{"formula": "YIn3GaN5", "sg": "R3m", "case": "cell parameters taken from ScIn3GaN5", "xc": "r2SCAN-L", "theoretical smallest valence-to-conduction band gap at the same k-point [eV]": 0.585}
{"formula": "CaMnBr4Cl2", "sg": "C2", "xc": "r2SCAN+rVV10", "theoretical energy band gap [eV]": 0.8}
{"formula": "LaPt2Zn2", "sg": "Fmmm", "xc": "HSE06", "theoretical energy band gap [eV]": 0.0}
{"formula": "In4GaNSb4", "sg": "R3m", "xc": "HSE06", "formation enthalpy [eV atom⁻¹]": 0.1}
{"formula": "BGaAlP3", "sg": "P3m1", "xc": "SCAN+rVV10", "conduction-band effective mass [m₀]": 0.35}
{"formula": "NbAg5", "sg": "P4/mmm", "xc": "vdW-DF3-opt1", "formation enthalpy [eV atom⁻¹]": 0.1}
{"formula": "SrCaAg2Ga2", "sg": "P-3m1", "xc": "r2SCAN+SOC", "volume [Å³/atom]": 24}
{"formula": "anatase TiO2", "sg": "I41/amd", "case": "+1.5% uniaxial strain along [110], other dimensions held", "xc": "GFN1-xTB (tight binding)", "strain energy per atom [meV atom⁻¹]": 1.846, "σ_uniaxial (tensile > 0) [GPa]": 3.794}
{"formula": "InGaB2N4", "sg": "Amm2", "xc": "PET-OMat-S+D3(BJ) (machine-learned potential)", "volume [Å³/atom]": 9}
{"formula": "Sc2HfCu", "sg": "P4/mmm", "case": "-0.5% axial strain in the [001] direction", "xc": "r²SCAN", "density of electronic states g(E) within roughly 0.2 eV on either side of the Fermi level [states/eV per atom]": 1.025, "average vF [10⁵ m/s]": 2.766, "strain energy per atom [meV atom⁻¹]": 0.170, "σ_uniaxial (tensile > 0) [GPa]": -0.430}
{"formula": "Fr2NbSeICl4", "sg": "I4mm", "xc": "r²SCAN", "formation enthalpy [eV atom⁻¹]": -1.7}
{"formula": "GeSbTe3", "sg": "P2_1/m", "case": "pressure: 0.5 GPa", "xc": "rVV10", "lowest ω_opt(Γ) (< 0 if imaginary) [1/cm]": 34.47}